Task: estimate the DFT-HSE06 result for AuCoS2 (P63/mmc, no. 194).
Answer: lowest ω_opt(Γ) (< 0 if imaginary) 43.72 cm^-1

Task: estimate the DFT-PBEsol result for GaNi6Ta (P-6m2, no. 187).
Answer: lowest ω_opt(Γ) (< 0 if imaginary) 105.0 cm^-1, ρph(300 K) in the ab plane 52.55 μΩ cm, c-axis resistivity due to electron-phonon scattering at 300 K 17.33 μΩ cm, λe-ph 0.183 and electron mean free path λ (300 K) 8.324 nm

Task: estimate the DFT-r2SCAN result for Al2GeTe (I-42d).
Answer: lowest ω_opt(Γ) (< 0 if imaginary) 77.83 cm^-1, average κL at 300 K 22.62 W/m·K, lattice thermal conductivity perpendicular to the c axis at 300 K 22.80 W/m·K, κph ∥ c at 300 K 22.24 W/m·K and direction-averaged lattice contribution to the thermal conductivity at 300 K with every element isotopically pure 23.86 W/m·K

Task: estimate the DFT (LDA) result for I4NaRb2Tl (P2/m, no. 10).
Answer: lowest ω_opt(Γ) (< 0 if imaginary) 22.25 cm^-1, ε∞ (isotropic average) 3.855 and static refractive index n(0) averaged over directions 1.964

Q: What does DFT-PBEsol give for RhAg2Ga (P4/mmm)?
A: The lowest ω_opt(Γ) (< 0 if imaginary) is 103.0 cm^-1.

Q: What does DFT-HSE06 give for CaF6LiY (P3, no. 143)?
A: The lowest ω_opt(Γ) (< 0 if imaginary) is 113.0 cm^-1.

Q: What does DFT-r2SCAN give for BaAg2SiTe4 (I222)?
A: The lowest ω_opt(Γ) (< 0 if imaginary) is 17.39 cm^-1.

Task: estimate the PET-MAD-S 1.6 (machine-learned potential) result for AlMo2Ru (Ama2, no. 40).
Answer: lowest ω_opt(Γ) (< 0 if imaginary) 121.2 cm^-1